Computed values

Compound & System & Method & Remark & Adsorption energy for molecular (undissociated) adsorption, negative if favourable [eV] \\
\hline
clean W(110) surface & WOCl4 adsorbed, A = 1.13 nm² per cell & rev-vdW-DF2//r²SCAN+rVV10 & this method missed its lab check on desorption; the adsorbed molecule has a nearly broken bond & -4.69 \\
amorphous Si$_{3}$N$_{4}$ film surface with NH$_{2}$ and NH site densities of 4.3 and 4.3 nm⁻², respectively & aniline adsorbed, A = 1.16 nm² per cell & r²SCAN+rVV10 & not checked against measurements; one patch of a glass that a learned potential made; the reference surface relaxed to a lower form; the slab has a lower form & -0.89 \\
methylated amorphous SiO2 (a model of SiOCH), with 2.8 Si-CH3 and 1.4 OH per nm² & MoO2Cl2 adsorbed on a full inhibitor layer of (dimethylamino)trimethylsilane (bound by SiMe3(NMe2) + H* → SiC3H9* + C2H7N; 0.7 per nm²), 1.45 nm² cell & ωB97M-V//r²SCAN+rVV10 & not checked against measurements; one patch of a glass that a learned potential made; the slab may have a lower form & -0.49 \\
TiN(100) (clean surface) & tetrakis(dimethylamido)hafnium adsorbed on a full inhibitor layer of ethanol (bound by EtOH → C2H5O* + ½ H2; 6.7 per nm²), less one molecule per cell,, A = 1.78 nm² per cell & rev-vdW-DF2//r²SCAN+rVV10 & not checked against measurements & -0.58 \\
clean Cu(111) surface & tricarbonyl(1,3-cyclohexadiene)ruthenium adsorbed, A = 0.88 nm² per cell & rev-vdW-DF2//r²SCAN+rVV10 & this method missed its lab check on desorption; a lower, reacted state exists & -0.60 \\
amorphous HfO2 with 6.7 OH per nm² & tetrakis(dimethylamido)hafnium adsorbed on a full inhibitor layer of hexanethiol (bound by HexSH + OH* → C6H13S* + H2O; 4.2 per nm²), 1.19 nm² cell & r²SCAN+rVV10 & not checked against measurements; one patch of a glass that a learned potential made & -0.74 \\
bare WC(0001), ending in W & (dimethylamino)trimethylsilane adsorbed, A = 0.88 nm² per cell & rev-vdW-DF2//r²SCAN+rVV10 & not checked against measurements; a lower, reacted state exists & -1.14 \\
bare Ru(0001) & RuO4 adsorbed on a full inhibitor layer of CF3COOH (bound by CF3COOH → C2O2F3* + ½ H2; 6.3 per nm²), 1.57 nm² cell & r²SCAN+rVV10 & not checked against measurements; it binds more strongly between the inhibitors & -0.30 \\
a-Al$_{2}$O$_{3}$ with a surface OH coverage of 7.2 per nm² & bis(ethylbenzene)molybdenum adsorbed on a full inhibitor layer of (dimethylamino)trimethylsilane (bound by SiMe3(NMe2) + H* → SiC3H9* + C2H7N; 2.7 per nm²), A = 1.11 nm² per cell & rev-vdW-DF2//r²SCAN+rVV10 & not checked against measurements; crowded by its periodic images; one patch of a glass that a learned potential made; the slab has a lower form & -0.76 \\
amorphous WO$_{3}$ surface bearing 4.1 OH groups per square nanometer, a model of the native oxide on W metal & H2O adsorbed on a full inhibitor layer of acetic acid (bound by AcOH + OH* → C2H3O2* + H2O; 3.4 per nm²), A = 1.46 nm² per cell & HSE06-D3(BJ)//r²SCAN+rVV10 & r2SCAN+rVV10 missed its lab check on layers' densities and losses; one patch of a glass that a learned potential made & -0.92 \\
amorphous TiO2 with 4.1 OH per nm² & HfCl4 adsorbed on a full inhibitor layer of ethanol (bound by EtOH + OH* → C2H5O* + H2O; 4.1 per nm²), less one molecule per cell,, 1.46 nm² cell & r²SCAN+rVV10 & not checked against measurements; includes a rearrangement of the surface; one patch of a glass that a learned potential made & -2.10 \\
Mo native oxide, modeled as a-MoO$_{3}$ with 4.1 OH/nm² & HfCl4 adsorbed on a full inhibitor layer of 3-hexyne (bound by hexyne + H* → C6H11*; 2.7 per nm²), A = 1.46 nm² per cell & HSE06-D3(BJ)//r²SCAN+rVV10 & not checked against measurements; one patch of a glass that a learned potential made & -0.95 \\
clean Mo(110) surface & MoCl5 adsorbed on a full inhibitor layer of tris(dimethylamino)(methyl)silane (bound by SiMe(NMe2)3 → SiC5H15N2* + C2H6N*; 1.3 per nm²), less one molecule per cell,, A = 1.54 nm² per cell & r²SCAN+rVV10 & not checked against measurements & -7.22 \\